Relaxed structures from a DFT study of these cases:
- solid Fe(C11H5F6N3)(hfac)2 (C11H5F6N3 has SMILES FC(F)(F)c1cc(C(F)(F)F)nc(-c2ccccn2)n1); molecular crystal
- gaseous Fe(C11H5F6N3)(hfac)2 (C11H5F6N3 has SMILES FC(F)(F)c1cc(C(F)(F)F)nc(-c2ccccn2)n1)

They can include metastable forms, forms that only their symmetry keeps from distorting, and reference structures, such as a clean host or a free molecule. Many lattices were held, and may come from another functional.

The crystal (FeC21H7N3O4F18, net moment 16 μB), relaxed in rev-vdW-DF2 with the lattice free:
{"group": "P2_1/c", "cell": {"a": 9.722, "b": 16.174, "c": 17.277, "beta": 108.84}, "sites": [["C", "4e", 0.0112, 0.1607, 0.0628], ["C", "4e", 0.0173, 0.2194, 0.7973], ["C", "4e", 0.033, 0.1952, 0.3371], ["C", "4e", 0.1022, 0.7205, 0.4235], ["C", "4e", 0.133, 0.0899, 0.7811], ["C", "4e", 0.1341, 0.1643, 0.8222], ["C", "4e", 0.1539, 0.5562, 0.0155], ["C", "4e", 0.1996, 0.5072, 0.0857], ["C", "4e", 0.2408, 0.6898, 0.4316], ["C", "4e", 0.2579, 0.5584, 0.6754], ["C", "4e", 0.2636, 0.0321, 0.8156], ["C", "4e", 0.2978, 0.0172, 0.4557], ["C", "4e", 0.3003, 0.0556, 0.5902], ["C", "4e", 0.3161, 0.5017, 0.7489], ["C", "4e", 0.3384, 0.0313, 0.3816], ["C", "4e", 0.3512, 0.7405, 0.4222], ["C", "4e", 0.3518, 0.0675, 0.5246], ["C", "4e", 0.3976, 0.0671, 0.2432], ["C", "4e", 0.4493, 0.115, 0.3137], ["C", "4e", 0.4648, 0.6936, 0.1853], ["C", "4e", 0.4954, 0.2026, 0.0556], ["F", "4e", 0.0359, 0.5812, 0.4503], ["F", "4e", 0.0503, 0.1848, 0.9971], ["F", "4e", 0.0578, 0.1365, 0.2856], ["F", "4e", 0.0896, 0.6723, 0.1469], ["F", "4e", 0.1102, 0.5627, 0.6514], ["F", "4e", 0.1347, 0.1608, 0.1293], ["F", "4e", 0.1456, 0.1902, 0.4085], ["F", "4e", 0.2301, 0.5474, 0.2923], ["F", "4e", 0.2949, 0.5307, 0.6105], ["F", "4e", 0.3113, 0.6361, 0.6929], ["F", "4e", 0.3171, 0.0342, 0.8986], ["F", "4e", 0.3646, 0.7076, 0.1112], ["F", "4e", 0.3761, 0.0546, 0.7876], ["F", "4e", 0.3951, 0.6904, 0.2419], ["F", "4e", 0.4136, 0.2391, 0.0965], ["F", "4e", 0.425, 0.2141, 0.9738], ["F", "4e", 0.4428, 0.2402, 0.7963], ["F", "4e", 0.4961, 0.1197, 0.0701], ["Fe", "4e", 0.149, 0.6215, 0.8455], ["H", "4e", 0.0773, 0.6071, 0.0094], ["H", "4e", 0.1553, 0.5182, 0.1353], ["H", "4e", 0.2274, 0.1792, 0.8751], ["H", "4e", 0.2649, 0.6251, 0.4478], ["H", "4e", 0.3382, 0.0954, 0.644], ["H", "4e", 0.4199, 0.0819, 0.187], ["H", "4e", 0.4312, 0.1154, 0.5256], ["N", "4e", 0.2009, 0.5437, 0.9515], ["N", "4e", 0.285, 0.5213, 0.8174], ["N", "4e", 0.4207, 0.0975, 0.3821], ["O", "4e", 0.0365, 0.0648, 0.7155], ["O", "4e", 0.0555, 0.7062, 0.9061], ["O", "4e", 0.1043, 0.7072, 0.7584], ["O", "4e", 0.3446, 0.6837, 0.9024]]}

A free molecule (21 C, 18 F, 1 Fe, 7 H, 3 N and 4 O atoms, net moment 4 μB), relaxed in rev-vdW-DF2:
54
pbc="F F F"
H -1.247 4.714 3.27
H 0.86 3.527 3.972
H -2.389 3.991 1.142
H 4.102 -2.151 -1.413
H -0.8 -3.288 2.816
H -2.739 1.144 -3.994
H 1.691 1.617 2.562
F -4.097 4.337 -2.774
F -4.776 2.508 -3.79
F -5.305 2.862 -1.685
F 5.672 -0.38 -1.299
F 5.033 0.937 0.34
F 4.63 1.502 -1.744
F 3.137 -4.309 -1.669
F 1.451 -4.462 -0.266
F 1.08 -4.028 -2.388
F 2.85 -3.024 2.638
F 2.216 -1.773 4.332
F 1.231 -3.7 3.961
F -3.245 -2.548 0.122
F -3.05 -3.468 2.107
F -3.794 -1.409 1.92
F -0.868 -1.478 -3.011
F -0.71 -0.006 -4.629
F 0.862 -0.117 -3.104
N -2.589 2.635 -0.967
O 2.368 0.527 -0.424
O 0.857 -1.775 -0.73
O 1.267 -0.84 1.88
O -1.322 -0.672 0.806
C -0.84 3.899 2.669
C 0.328 3.242 3.064
C -1.481 3.507 1.498
C 3.21 -1.605 -1.121
C -0.521 -2.382 2.287
C -2.387 1.386 -2.994
C 0.805 2.191 2.284
C -1.482 2.031 -0.537
C -0.925 2.461 0.756
C -3.049 2.297 -2.169
C 3.311 -0.246 -0.803
C 1.986 -2.278 -1.045
C 0.776 -1.871 2.433
C -1.472 -1.732 1.491
C -1.244 0.801 -2.465
N 0.188 1.81 1.157
N -0.79 1.073 -1.227
C -4.319 3.003 -2.606
C 4.677 0.449 -0.881
C 1.923 -3.781 -1.349
C 1.768 -2.607 3.352
C -2.899 -2.306 1.415
C -0.477 -0.212 -3.301
Fe 0.534 -0.003 0.111

A free molecule (21 C, 18 F, 1 Fe, 7 H, 3 N and 4 O atoms, net moment 4 μB), relaxed in rev-vdW-DF2:
54
pbc="F F F"
H -1.153 4.801 3.213
H 0.908 3.557 3.95
H -2.317 4.065 1.102
H 4.056 -2.118 -1.52
H -0.755 -3.324 2.891
H -2.732 1.148 -3.984
H 1.671 1.581 2.593
F -5.258 2.982 -1.795
F -3.949 4.45 -2.77
F -4.636 2.682 -3.883
F 4.445 1.451 -2.059
F 5.597 -0.313 -1.437
F 4.946 1.157 0.06
F 3.135 -4.308 -1.691
F 1.467 -4.497 -0.271
F 1.067 -4.045 -2.383
F 1.275 -3.679 4.047
F 2.879 -3.005 2.706
F 2.242 -1.737 4.385
F -3.247 -2.61 0.207
F -2.985 -3.58 2.159
F -3.784 -1.536 2.048
F -0.956 -1.562 -2.839
F -0.844 -0.202 -4.553
F 0.784 -0.23 -3.083
N -2.544 2.688 -0.985
O 2.309 0.516 -0.438
O 0.845 -1.821 -0.659
O 1.262 -0.843 1.934
O -1.34 -0.725 0.876
C -0.776 3.956 2.636
C 0.367 3.267 3.05
C -1.429 3.556 1.474
C 3.168 -1.595 -1.177
C -0.496 -2.414 2.356
C -2.381 1.39 -2.984
C 0.806 2.179 2.299
C -1.476 2.035 -0.527
C -0.91 2.471 0.761
C -3.002 2.355 -2.188
C 3.248 -0.231 -0.876
C 1.967 -2.298 -1.034
C 0.79 -1.878 2.497
C -1.464 -1.788 1.562
C -1.282 0.752 -2.425
N 0.177 1.791 1.181
N -0.826 1.029 -1.188
C -4.223 3.121 -2.661
C 4.575 0.511 -1.079
C 1.919 -3.799 -1.35
C 1.797 -2.59 3.42
C -2.878 -2.396 1.498
C -0.564 -0.324 -3.225
Fe 0.5 -0.044 0.16
